Calculations on the reaction N2H4* + Cl* → NH2NH* + HCl* on Ir(111) precovered with 7.8 Cl per nm² (surface cell area 1.03 nm²) with harmonic transition-state theory on RPBE//rev-vdW-DF2 (remark: the layer rearranges into a higher form than its reference, and a lower one may exist; the barrier may be too high, as the path starts above the reactants' lowest state; the search may have missed a lower arrangement of the layer) yield a log10 of the forward rate constant in s⁻¹ at 200 °C, per site at unit coverages of 7.7, a log10 of the forward rate constant in s⁻¹ at 300 °C, per site at unit coverages of 8.8 and a log10 of the forward rate constant in s⁻¹ at 400 °C, per site at unit coverages of 9.6.
Calculations on the reaction Ru(C2H5)Cp(CO)2* → Ru(C2H5)(CO)2* + (Cp)* on Ru(0001) precovered with 3.1 C2H5 per nm² (surface cell area 1.59 nm²) with harmonic transition-state theory on r2SCAN+rVV10//rev-vdW-DF2 (remark: the same calculation in rev-vdW-DF2 missed its lab check on clean surfaces' barriers; the barrier may be too high, as the path starts above the reactants' lowest state; the path may rise further; only an estimate, as no saddle converged; may be too fast, as any rise to the separated fragments isn't counted) yield a log₁₀ of the forward rate constant k_f (s⁻¹) at 200 °C of 5.2, a log₁₀ of the forward rate constant k_f (s⁻¹) at 300 °C of 6.7 and a log₁₀ of the forward rate constant k_f (s⁻¹) at 400 °C of 7.7.
With harmonic transition-state theory on RPBE//rev-vdW-DF2, we obtain for the ring-opening step cyclo[CCCCHCHCH]* -> CCHCHCHCC* on the Rh(100) surface a log₁₀ of the forward rate constant k_f (s⁻¹) at 200 °C of 6.7, a log₁₀ of the forward rate constant k_f (s⁻¹) at 300 °C of 7.9, a log₁₀ of the forward rate constant k_f (s⁻¹) at 400 °C of 8.7 and a log10 of the reverse rate constant in s⁻¹ at 300 °C of -4.9.